First-principles data

According to r²SCAN+rVV10, the reaction O-H* + HfCl4 → O-HfCl3* + HCl at a full inhibitor layer of (dimethylamino)trimethylsilane (bound by SiMe3(NMe2) + H* → SiC3H9* + C2H7N; 3.9 per nm²) on amorphous Ta2O5 surface bearing 4.7 OH groups per nm² (1.27 nm² cell) (remark: an unconfirmed saddle; one patch of a glass that a learned potential made; the slab has a lower form) has an atoms-in-molecules (AIM) charge of the reacting O atom at the transition state of -1.32 e, an atoms-in-molecules (AIM) charge of the reacting H atom at the transition state of 0.45 e, an atoms-in-molecules (AIM) charge of the reacting Hf atom at the transition state of 2.56 e and an atoms-in-molecules (AIM) charge of the reacting Cl atom at the transition state of -0.47 e.

At the PBEsol ΔSCF on r²SCAN geometries level, Al on Zr's site in monoclinic ZrO2 (P21/c) (charge -1, atom: Zr with 7 O at 2.06 to 2.31 Å, 3.6 Å from the defect) (remark: such values missed their lab check, which had only other elements) shows a Zr 3d core-level shift relative to the perfect crystal of -0.36 eV.

According to r²SCAN on r²SCAN+rVV10 geometries, an isolated slab with 5 metal-atom layers built from bulk ferroelectric Pca21 Hf0.5Zr0.5O2 in the (111) orientation (polar axis c, Hf and Zr in alternate planes, 1×2 cell, with 1 × (F⁻ added on the positive face and O replaced by F on the negative face) per 91 Å² cell) (remark: not checked against measurements) has a parent-crystal ΔE vs. bulk monoclinic (P21/c) of 54.6 meV per cation and a ΔE_vac (P+ surface minus P− surface) of -0.57 eV.

At the transition-state theory on rev-vdW-DF2//r²SCAN+rVV10 level, the reaction C2H3O2* → CH3* + CO2 at a full inhibitor layer of acetic acid (bound by AcOH → C2H3O2* + ½ H2; 6.8 per nm²) on clean (0001) surface of cobalt (1.47 nm² cell) (remark: r2SCAN+rVV10 missed its lab check on layers' densities and losses; faster ways of decomposing weren't searched; other bonds change too; with estimated vibrations) shows a log10 of the net turnover frequency in s⁻¹ at 150 °C, neglecting competing reactions of -12.3, a log10 of the net turnover frequency in s⁻¹ at 250 °C, neglecting competing reactions of -7.4, a log10 of the net turnover frequency in s⁻¹ at 350 °C, neglecting competing reactions of -4.1 and a log10 of the net turnover frequency in s⁻¹ at 450 °C, neglecting competing reactions of -1.7.

At the TASK on r²SCAN geometries level, ZnO (space group P6_3mc) doped with 8.8×10²⁰ cm⁻³ of Ti replacing 2.08% of the Zn atoms (periodic array of neutral dopants, at the undoped r2SCAN lattice, no spin-orbit coupling) (remark: not checked against measurements) shows a number of conduction electrons per impurity atom of 2.

At the HSE06 on r²SCAN+rVV10 geometries level, zirconium-doped tetragonal HfO2 (P42/nmc) at 75% cation substitution, dopants stacked in consecutive adjacent cation planes normal to the polar structure's c axis (stress-free, Zr24Hf8O64 cell) shows a computed bandgap energy (counting any defect levels) of 5.81 eV.

According to HSE06 (partly with r²SCAN force constants) + T-matrix and Boltzmann transport, a Be-for-Si substitution in zinc-blende SiC (charge -2, no free-carrier scattering, 1e20 defects/cm³) (remark: the same calculation in r2SCAN missed its lab check on dopants that give free carriers; the change in the bonds probably reaches beyond the atoms calculated) has an average defect scattering rate of 2 THz phonons from mass contrast alone of 0.029 ns⁻¹, an average defect scattering rate of 3 THz phonons from mass contrast alone of 0.15 ns⁻¹, an average defect scattering rate of 4 THz phonons from mass contrast alone of 0.48 ns⁻¹, an average defect scattering rate of 6 THz phonons from mass contrast alone of 2.5 ns⁻¹, an average defect scattering rate of 8 THz phonons from mass contrast alone of 9.5 ns⁻¹ and an average defect scattering rate of 12 THz phonons from mass contrast alone of 67 ns⁻¹.

At the r²SCAN+rVV10 level, the band of the Si-H stretch of SiH bonded to C and two Si (one mode per cell) at the reacting site after the step SiH2Cl2(g) → SiHCl2* + H* (at the two atoms of one dimer (bare Si and bare C)) on bare Si(001) slab with the (2×1) reconstruction (2.4 nm² cell) (remark: the product may have lower forms) shows a ν̃_harm of 2168 cm-1, a Morse-corrected vibrational frequency of 2088 cm-1 and a vibrational wavenumber in the harmonic approximation with hydrogen exchanged for deuterium of 1560 cm-1.